DFT results

Formula; Symmetry; System; Theory; Remark; Result
Mo3Co2NiSi3; P3m1; (11-20) surface, 7.6 Å film; MS-B86bl; doubtful: it includes the strain energy of another functional's geometry; surface energy per unit area 2.1 J m-2
AlIn6Sb7; Imm2; neutral Va_Sb defect (site 1 of 4), 28-atom supercell, referenced to the pure elements; AM05; doubtful: it includes the strain energy of another functional's geometry; ΔE_f 2.3 eV
Ga2Sc6N; Fm-3m; -; r2SCAN+SOC; -; density of states N(E) averaged over approximately E_F ± 0.4 eV 0.859 states/eV per atom
Ga4Mg6Ba; P-6m2; -; MS1; -; density of states N(E) averaged over approximately E_F ± 0.4 eV 0.322 states/eV per atom
Ca3Mg4Sc; P4/mmm; (110) surface, 8.0 Å film; DFT (PBEsol); -; work function 3.3 eV
AlPd4YMg2(11-20) slab; R-3m; 4.5 Å thick film; HISS; doubtful: it includes the strain energy of another functional's geometry; surface energy per unit area 1.1 J m-2
NiTa17B12; Amm2; -; TM; -; density of states N(E) averaged over approximately E_F ± 0.4 eV 0.368 states/eV per atom
NbCo3Al2; P4/mmm; (101) surface, 10.6 Å film; DFT (LDA); -; density of states N(E) averaged over approximately E_F ± 0.2 eV 0.718 states/eV per atom
hexagonal diamond Si; -; Mn_Si defect, 1 of 72 replaced; hybrid DFT (HSE06); doubtful: it includes the strain energy of another functional's geometry; energy of substitution 2.4 eV
Mn6MoTi5; -; (001)-cut slab, approx. thickness: 12 Å, orientation: {110} (parent cubic basis); DFT (PBEsol); -; work function 4.6 eV
GdB4; P4/mbm; N_B defect (site 3 of 3), 1 of 32 replaced; DFT (r2SCAN); -; "density of states N(E) averaged over approximately E_F ± 0.4 eV 0.148 states/eV per atom; DOS spin polarization near E_F -10.00 %; net spin magnetisation per cell 56.05 μ_B; largest on-site spin moment 6.993 μ_B"
Nb2GeO6; Cc; Bi_Nb defect (site 1 of 2), doped with 12.5% bismuth; HSEsol; -; "calculated largest energy gap near the Fermi level 1.556 eV; calculated energy of the lowest unoccupied state relative to the highest occupied state 1.556 eV"
ordered NiSe0.5S1.5; P-3m1; -; MS1; -; density of states N(E) averaged over approximately E_F ± 0.4 eV 0.370 states/eV per atom
HgPb2F6; Immm; -; DFT (r2SCAN); -; electron band mass 1.11 m0
BiIrS; Pca2_1; -; rVV10; -; calculated E_g (direct) 1.026 eV
Ba6Ag5Ga; C2/m; neutral Ag vacancy (site 3 of 3), 24-atom cell; DFT (r2SCAN); -; density of states N(E) averaged over approximately E_F ± 0.4 eV 0.790 states/eV per atom